Computed values

| Crystal | System | Functional | Restoring force on the bromine atom at t = 18.39 fs [eV/Å] | Restoring force on the bromine atom at t = 38.19 fs [eV/Å] | Restoring force on the bromine atom at t = 62.39 fs [eV/Å] | Restoring force on the bromine atom at t = 90.99 fs [eV/Å] | Restoring force on the bromine atom at t = 128.39 fs [eV/Å] |
|---|---|---|---|---|---|---|---|
| pristine Ge(100) in the p(2×2) buckled-dimer reconstruction after an uptake of 1.6 HBr nm⁻² | recoil ejection of Br from the surface, single recoil event of 3.871 eV, outermost Br knocked outward at 0° to the surface normal, 1 Br-Ge bond to the substrate, 1.28 nm² supercell at 0 K | r²SCAN molecular dynamics | 1.95 | 1.74 | 1.35 | 0.85 | 0.41 |